With r2SCAN+rVV10 with HSE06 band edges, we obtain for PtSeS on In2Se3-tet an electron barrier from the lower sheet into the upper of -0.558 eV. With r2SCAN+rVV10, we obtain for I4/mcm Ta2Ni(101) on Fm-3m TaN(100), fit 2 a work of separation of 4.15 J/m², a shortest distance across of 2.03 Å and a contact potential of 1.43 eV.